First-principles data

Formula & Space group & Case & Theory & Remark & Result \\
\hline
monoclinic ordered WS$_{1.4}$Se$_{0.6}$ & Cm & atomically thin sheet, 1 layer thick & rVV10 & - & cleavage energy E$_{cl}$ 0.45 J/m2 \\
monoclinic TiHfSc$_{4}$O$_{10}$ & Cm & neutral Ti antisite on the Sc site (site 2 of 4), 48-atom host supercell & r²SCAN & - & computed largest energy gap near the Fermi level 3.478 eV; computed occupied-unoccupied gap 0.282 eV \\
KNaCd2Sb2 & P-3m1 & (11-20) surface, 9.6 Å film & OFR2 & - & EA 3.01 eV \\
hexagonal Fe$_{3}$GeTe$_{2}$ & P6$_{3}$/mmc & neutral missing Te atom, pure-element reservoirs, 36-atom supercell & r²SCAN+D3(BJ) & - & ΔE$_{f}$ 1.75 eV \\
monoclinic ZrLaTe$_{3}$ & C2/m & - & LDA & - & computed band-gap energy 0.00 eV \\
rhombohedral ordered HfAs$_{0.5}$P$_{0.5}$(11-20) surface & R3m & 5.5 Å thin film & mBEEF & - & DOS within ~0.2 eV of E$_{F}$ 0.423 states/eV per atom \\
monoclinic GaIn$_{2}$PAs$_{2}$ & Pm & - & r²SCAN0 & - & computed largest energy gap near the Fermi level 1.503 eV; computed occupied-unoccupied gap 1.503 eV \\
orthorhombic RhGeTe(0 1 0) surface & Pbca & 9.6 Å thin film & PET-OMat-S (machine-learned potential) & - & γ$_{surf}$ 0.88 J/m2 \\
tetragonal ordered BeSe$_{0.5}$Te$_{0.5}$(1 1 0) surface & I-42d & 11.4 Å thin film & WC & - & computed E$_{g}$^dir 3.787 eV \\
GaAl5As3Sb3 & P3m1 & Si substituting for As (next to 3 Al and 1 Ga), 1 in 12 & r²SCAN+rVV10 & doubtful: it includes the strain energy of another functional's geometry & substitution energy E$_{sub}$ 1.75 eV \\
tetragonal Zn$_{4}$PdHf(1 0 1) surface & P4/mmm & 11.5 Å thin film & r²SCAN & - & γ$_{surf}$ 1.58 J/m2 \\
orthorhombic Al$_{4}$YMg & Immm & - & PBEsol & without LO-TO splitting & highest optical phonon frequency at Γ 339 cm^-1 \\
InSbTe4 & C2/m & (010) surface, 4.3 Å film & PBEsol & - & EA 4.13 eV \\
orthorhombic Al$_{4}$Co$_{4}$Rh$_{2}$Ru$_{2}$TiTa$_{3}$ & Fmm2 & - & SCAN+rVV10 & - & DOS within ~0.4 eV of E$_{F}$ 0.322 states/eV per atom; spin polarisation near the Fermi level 97.38 %; maximum atom-resolved spin moment 1.365 Bohr magnetons \\
monoclinic AlIn$_{7}$P$_{2}$Sb$_{6}$ & Pm & Mg incorporated on the In sublattice (site 3 of 7), 1 in every 14 substituted & HSE06 & - & computed occupied-unoccupied gap 0.000 eV \\
tetragonal Y$_{4}$CS$_{3}$ & I4/mmm & P incorporated on the S sublattice (site 1 of 2), 1 in every 12 substituted & HSE06 & doubtful: it includes the strain energy of another functional's geometry & substitution energy E$_{sub}$ 0.85 eV \\
orthorhombic SnHgCu$_{2}$Te$_{4}$ & Fmm2 & - & SG4 & - & V/N 29.4 Å3/atom \\
CaPd4P2 & P42/mnm & Sc substituting for Ca, 1 in 4 & N12 & - & substitution energy E$_{sub}$ -0.16 eV \\
tetragonal Mo$_{2}$WTa(1 1 0) surface & P4/mmm & 6.7 Å thin film & r²SCAN & - & computed band-gap energy 0.00 eV \\
hexagonal GaNiTi$_{4}$N$_{2}$(11-20) surface & P-6m2 & 5.9 Å thin film & HSE06 & doubtful: it includes the strain energy of another functional's geometry & γ$_{surf}$ 2.15 J/m2 \\
orthorhombic VSe & Cmcm & Ta incorporated on the vanadium sublattice, 1 in every 16 substituted & r²SCAN+D3(BJ) & - & net spin magnetisation per cell 0.000 Bohr magnetons; maximum atom-resolved spin moment 2.544 Bohr magnetons \\
tetragonal InPt$_{2}$U$_{2}$(1 0 0) surface & P4/mbm & 3.8 Å thin film & r²SCAN & not the ground state; doubtful: it includes the strain energy of another functional's geometry & γ$_{surf}$ 1.58 J/m2 \\
trigonal Hf$_{6}$CO$_{2}$ & P-31m & - & r²SCAN & - & elastic stiffness constant C$_{33}$ 315.7 GPa; elastic stiffness constant C$_{44}$ 74.31 GPa; isotropic Poisson ratio (VRH) 0.296; longitudinal wave velocity of the polycrystalline aggregate 4.706 km s⁻¹; polycrystalline transverse sound velocity 2.531 km s⁻¹; Debye temperature derived from elastic moduli 337.0 K \\
4H-SiC & P6$_{3}$mc & Rh incorporated on the Si sublattice (site 2 of 2), 1 in every 16 substituted & PBE0 & - & computed occupied-unoccupied gap 0.000 eV \\
tetragonal MgLiBN$_{2}$ & I-4m2 & neutral missing Mg atom, pure-element reservoirs, 45-atom supercell & PBEsol & doubtful & ΔE$_{f}$ 6.61 eV \\
BaPdZn2 & R3m & (11-20) surface, 8.8 Å film & r²SCAN+SOC & - & DOS within ~0.2 eV of E$_{F}$ 0.589 states/eV per atom \\
Ga4As3Sb & Cm & - & PBEsol & - & computed occupied-unoccupied gap 0.000 eV \\
monoclinic ZnZr$_{2}$Si & C2 & - & vdW-DF-cx & - & DOS within ~0.4 eV of E$_{F}$ 0.676 states/eV per atom \\
orthorhombic RhIr$_{4}$Y$_{2}$B$_{4}$ & Fmmm & - & BLYP & doubtful: it includes the strain energy of another functional's geometry & formation enthalpy -0.74 eV/atom \\
rhombohedral ZnYPS & R-3m & - & OFR2 & doubtful & effective mass of electrons 0.19 mₑ \\
Sc2TeSe & P-6m2 & (11-20) surface, 3.9 Å film & HISS & - & computed band-gap energy 0.00 eV \\
tetragonal IrTi$_{2}$Ge$_{2}$(1 0 0) surface & P4/mnc & 12.8 Å thin film & PBEsol & - & work function Φ 3.97 eV \\